{"compound": "a bilayer of ZrSSe (S-Zr-Se from the bottom) on PtSe2 in AbC AbC stacking", "system": "sites lettered from the bottom, anions in capitals, strained to a common lattice", "method": "optB86b-vdW", "remark": "not checked against measurements", "electrostatic potential step (vacuum above minus below) [mV]": -9.5, "interlayer shear mode of rigid layers [cm-1]": 18.8, "interlayer breathing mode of rigid layers [cm-1]": 31.2}